DFT results

4H-germanium, biaxially strained by +3% in the (0001) plane
functional: PBEsol
εzz (z normal to the (0001) plane): -1.127 %

Hf2ZrTi2N5 (R3m), +1.5% biaxial strain in the (0001) plane
functional: LDA
εzz (z normal to the (0001) plane): -1.204 %

4H-SiC (P63mc), -1.5% biaxial strain in the (0001) plane
functional: PBE
εzz (z normal to the (0001) plane): 0.293 %

trigonal MoWTa₂Se₈ (P3m1), biaxially strained by +3% in the (0001) plane
functional: PBE+D3(BJ)
εzz (z normal to the (0001) plane): -0.993 %